Computed values

PBE+D3(BJ) run on TaPBr (P-6m2) finished: ΔE_f = -0.33 eV per atom
CHGNet 0.3.0 (machine-learned potential) run on LaCo5 (Cccm), -3.6% strain along [010], no Poisson relaxation finished: strain energy per atom = 9.779 meV per atom, uniaxial tensile stress (negative in compression) = -6.055 GPa
DFT-PBE run on InAlAsSb (R3m), uniaxial strain ε = -1% along [0001] finished: unit-cell parameter a = 4.405 Å, cell parameter along the c axis = 21.19 Å, ρ = 4.735 g/cm³, mean NN distance = 2.579 Å, shortest Sb nearest-neighbour distance = 2.690 Å, distance from Sb to its farthest first-shell neighbor = 2.850 Å
vdW-DF-C09 run on Ti6AlSiC4 (P-6m2), -1.5% biaxial strain in the (0001) plane finished: mean density of states in a window of roughly ±0.4 eV centred on E_F = 0.314 states/eV per atom